According to rMS-RPBEl, tetragonal Ga₄AgAu₃Y₂ (space group #115) has a density of states N(E) averaged over approximately EF ± 0.4 eV of 0.443 states/eV per atom.
At the SG4 level, Zr-site Pb (14-fold site) in orthorhombic AlZr₃N (space group #63) (5.56% Pb doping) shows a density of states N(E) averaged over approximately EF ± 0.4 eV of 0.594 states/eV per atom.
At the DFT-r2SCAN level, rhombohedral Pd₄Rh (space group #166) shows a density of states N(E) averaged over approximately EF ± 0.2 eV of 1.863 states/eV per atom.
At the DFT-HSE06 level, orthorhombic AlPt₂Sc₃ (space group #71) (remark: doubtful: it includes the strain energy of another functional's geometry) shows a ΔEf of -1.15 eV per atom.
At the BLYP level, tetragonal PbSrSe₂ (110) (space group #123) (15.4 Å thick) shows an electron affinity of 2.79 eV.
According to r²SCAN-L, monoclinic TaMgCaN₃ (space group #11) has a conduction-band effective mass of 0.53 m_0.
According to DFT-PBEsol, LiPtPd2 (space group Cmmm) has a V/N of 13.9 Å³ per atom.
According to PET-OMAD-S (machine-learned potential), a neutral Ga monovacancy in trigonal ordered Ba₀.₅Sr₀.₅PdGa (space group #164) (pure-element reservoirs, 24-atom supercell) has a ΔEf of 1.27 eV.
At the HSEsol level, monoclinic Pt₂Hf₃Se₁₀ (space group #12) shows a calculated min. direct gap of 1.171 eV.
At the rVV10 level, orthorhombic ordered Sn₀.₇₅Ge₀.₂₅SSe (space group #16) shows a conduction-band effective mass of 0.45 m_0.
At the DFT-PBEsol level, CaPd2In7 (space group I4/mmm) shows a ΔEf of -0.41 eV per atom.
According to Tersoff (force field), orthorhombic Si₃C (001) (space group #63) (5.0 Å thick) (remark: doubtful: the cell isn't fully relaxed) has a surface energy per unit area of 1.42 J/m².
At the rev-vdW-DF2 level, neutral F at an interstitial site in hexagonal WTaSe₄ (space group #187) (supercell of 24 atoms) shows a density of states N(E) averaged over approximately EF ± 0.4 eV of 0.243 states/eV per atom.
At the DFT-HSE06 level, orthorhombic Na₂KP (010) (space group #59) (12.8 Å thick) shows a surface energy per unit area of 0.31 J/m².
At the DFT-HSE06 level, a neutral Al vacancy (site 2 of 2) in Sc5Al3N8 (space group P4mm) (32-atom cell) (remark: doubtful: the moment doesn't fit the electron count, so bands are partly filled on this k-mesh) shows a calculated widest gap in the density of states around EF of 0.249 eV, a calculated energy gap between occupied and unoccupied states of 0.000 eV, a net spin magnetization integrated over the cell of 2.5 μ_B and a maximum spin magnetic moment on a single atom of 0.690 μ_B.
At the DFT (LDA) level, orthorhombic PdIrNb₂Si₂ (010) (space group #26) (14.6 Å thick) shows an E_vac − EF of 4.47 eV.
According to HSE12s, tetragonal SnAu₃Pd₄ (100) (space group #139) (4.2 Å thick) (remark: doubtful: it includes the strain energy of another functional's geometry) has a surface energy per unit area of 1.12 J/m².
At the DFT-HSE06 level, orthorhombic Pd₄Pt₃Hf (010) (space group #71) (8.0 Å thick) (remark: doubtful: it includes the strain energy of another functional's geometry) shows a surface energy per unit area of 1.89 J/m².
According to DFT-PBEsol, orthorhombic Pt₅PdGe₃ (space group #38) has a ΔEf of -0.43 eV per atom.
According to r²SCAN+SOC, tetragonal IrCuLaGe₂ (100) (space group #119) (6.3 Å thick) has a density of states N(E) averaged over approximately EF ± 0.2 eV of 0.470 states/eV per atom.
At the DFT-PBEsol level, trigonal Sc₃GeS₂ (space group #164) shows a V/N of 18.1 Å³ per atom.
At the HSEsol level, rhombohedral ordered Ga₀.₈Al₀.₂P (112̄0) (space group #160) (3.8 Å thick) shows an electron affinity of 3.54 eV.
According to DFT-PBEsol, orthorhombic PtRh₅Cr₆ (001) (space group #71) (16.7 Å thick) (remark: doubtful) has an average nearest-neighbour interatomic distance of 2.587 Å, a film thickness measured between the outermost atomic centers of 15.06 Å and a minimum distance between any two atoms of 2.556 Å.
At the DFT-PBEsol level, a neutral Ru monovacancy in tetragonal ordered RuGe₀.₅Sn₀.₅ (space group #123) (pure-element reservoirs, 32-atom supercell) shows a ΔEf of 0.84 eV.